Q: What does r2SCAN+D4 give for ZrTe4Se (Cmcm, orthorhombic)?
A: The density is 5.71 g/cm³ and the energy above competing phases is 42 meV/atom.

Task: estimate the r2SCAN+rVV10 result for NaRaF3 (R-3c, rhombohedral).
Answer: volume 15.6 Å³/atom